First-principles data

Q: What does r²SCAN give for a (110) slab of Pt4CoV5 (space group P4/mmm, tetragonal) (3.8 Å film)?
A: The vacuum work function is 4.66 eV.

Q: What does GGA-PBEsol give for the (10-10) surface of HCoO2 (space group R-3m) (6.6 Å film)?
A: The vacuum work function is 5.07 eV.

Task: estimate the rVV10 result for the neutral Va_{Te} defect in V3Te2 (space group I4/mmm, tetragonal) (25-atom cell).
Answer: DOS within ~0.4 eV of E_F 0.832 states/eV per atom

Q: What does DFT-LDA give for the neutral B_{i} defect in InZr2C (space group R-3m, rhombohedral) (52-atom cell, from the pure elements) (remark: doubtful: it includes the strain energy of another functional's geometry)?
A: The E_form is 1.05 eV.

Q: What does AK13 give for the Ge_{Sb} defect in calcium pyroantimonate (space group Fd-3m, cubic) (1 in 8) (remark: doubtful)?
A: The total magnetization of the cell is 0.004 Bohr magnetons and the largest on-site spin moment is 0.005 Bohr magnetons.

Task: estimate the r²SCAN result for the Cl_{Se} defect (site 1 of 3) in a sheet of In6TeS2Se3 (16.7% Cl).
Answer: distance between the outermost atomic planes 5.691 angstrom, mean distance between the dopant and its 3 nearest neighbours 2.751 angstrom and relative change in area per atom 0.739 %

Task: estimate the r²SCAN result for RbLaSe2 (space group R-3m).
Answer: E_form -2.10 eV atom⁻¹

Q: What does r²SCAN give for the Ta_{Mo} defect (site 3 of 3) in Rh5Mo3 (space group Amm2, orthorhombic) (1 in 12)?
A: The DOS within ~0.4 eV of E_F is 0.771 states/eV per atom.

Task: estimate the SevenNet-0 (machine-learned potential) result for the Sc_{Y} defect (6-fold site) in RuY7I12 (space group R-3, rhombohedral) (1 in 14).
Answer: energy of substitution 0.45 eV

Q: What does HSE give for a (11-20) slab of ordered CdS0.6Te0.4 (space group R3m, rhombohedral) (6.4 Å film)?
A: The CBM depth below vacuum is 3.68 eV.

Task: estimate the HISS result for the (001) surface of Pd6Au5Al (space group Immm) (18.7 Å film).
Answer: DOS within ~0.2 eV of E_F 0.186 states/eV per atom

Q: What does r²SCAN give for the Sc_{Nb} defect in TaNb2VO8 (space group P2/m, monoclinic) (1 in 4)?
A: The unit-cell parameter a is 4.732 angstrom, the lattice parameter b is 3.086 angstrom, the c-axis length is 9.536 angstrom, the mean distance between the dopant and its 6 nearest neighbours is 2.107 angstrom and the change in average atomic volume is 0.036 %.